α-cristobalite SiO2(101) with 4.9 single silanols per nm², band of the O-H stretch of weakly hydrogen-bonded OH bonded to Si (the lower in wavenumber of 2 such; one mode per cell) at the reacting site after the step Hf-O-H* + AlMe3 → Hf-O-AlMe2* + CH4 (earlier: HfCl4 binds at O-H and loses Cl as HCl, then H2O replaces the grafted group's Cl with OH, releasing HCl (three times)), 1.6 nm² cell
functional: r2SCAN+rVV10
remark: the product may have lower forms
mean length of the stretching bonds: 0.967 Å
Cartesian force constant between the bond's two atoms (along the bond): 46.8 eV/Å²
hydrogen-bond length from H to C: 2.43 Å

hydroxylated α-Al2O3(0001), with 5.1 terminal OH and 5.1 bridging OH per nm², band of the antisymmetric Al-O stretch of OH bonded to three Al (mixed with the bend of OH bonded to Al; motion of the slab's own bonds; 9 modes per cell), 1.4 nm² cell
functional: r2SCAN+rVV10
mean length of the stretching bonds: 1.846 Å
Cartesian force constant between the bond's two atoms (along the bond): 8.5 eV/Å²
share of the named motion in the band: 73 %

Si(100)-(2×1):H with one H bonded to each Si of every dimer, band of the antisymmetric C-H stretch of CH3 bonded to C (the lower in wavenumber of 2 such; 4 modes per cell) at the reacting site after the step Si-H* + Ir(acac)3 → Si-Ir(acac)2* + Hacac, 1.2 nm² cell
functional: GGA-PBEsol
remark: the product may have lower forms
mean length of the stretching bonds: 1.103 Å

OH-terminated amorphous InGaZnO₄ (6.9 OH nm⁻²), band of the Al-Cl stretch of Cl bonded to Al (one mode per cell) at the reacting site before the step O-H* + O-AlCl2* → (O)2AlCl* + HCl (earlier: AlCl3 monomer binds at O-H and loses Cl as HCl), 1.2 nm² cell
functional: GGA-PBEsol
remark: one small patch, and a learned potential made the glass; other bonds also changed, which the equation doesn't show
mean length of the stretching bonds: 2.103 Å

aminated m-HfO₂(001) carrying 3.8 μ2-NH₂ and 3.8 μ2-OH per nm², band of the N-H stretch of weakly hydrogen-bonded NH bonded to two Hf and Si (one mode per cell) at the reacting site after the step N-H* + SiMe3(NMe2) → N-SiMe3* + HNMe2, 1.1 nm² cell
functional: r2SCAN+rVV10
remark: the product may have lower forms
mean length of the stretching bonds: 1.023 Å
Cartesian force constant between the bond's two atoms (along the bond): 37.8 eV/Å²
hydrogen-bond length from H to O: 2.33 Å

Ir(111), with a quarter layer of O in fcc hollows (2×2), band of the C-C stretch of CH bonded to two C and Ir (mixed with the bend of CH bonded to two C and Ir; the higher in wavenumber of 2 such; one mode per cell) at the reacting site after the step RuCp2 → Ru(C5H5)* + C5H5*, 1.0 nm² cell
functional: r2SCAN+rVV10
remark: the product may have lower forms
mean length of the stretching bonds: 1.422 Å
Cartesian force constant between the bond's two atoms (along the bond): 29.2 eV/Å²
share of the named motion in the band: 50 %

amorphous Ta2O5 with 4.7 OH per nm², band of the Ta-O stretch of OH bonded to Ta (the lower in wavenumber of 2 such; one mode per cell), 1.3 nm² cell
functional: rev-vdW-DF2
remark: one small patch, and a learned potential made the glass
mean length of the stretching bonds: 1.990 Å

clean Ru(0001) surface, band of the Ru-O stretch of O bonded to Mo and Ru (mixed with the Mo-Cl stretch of Cl bonded to Mo; the higher in wavenumber of 2 such; one mode per cell) at the reacting site before the step MoO2Cl* → MoO2* + Cl* (earlier: MoO2Cl2 dissociates at its bond to Cl), 1.0 nm² cell
functional: GGA-PBEsol
mean length of the stretching bonds: 2.046 Å